Q: What does r²SCAN-D4//ωB97X-D3(BJ) give for the gas-phase dipolar dissociation e⁻ + Si(SiH<sub>3</sub>)Cl<sub>3</sub> → SiCl<sub>3</sub>⁻ + SiH<sub>3</sub>⁺ + e⁻ (remark: not checked against measurements)?
A: The thermochemical threshold at 0 K is 8.68 eV.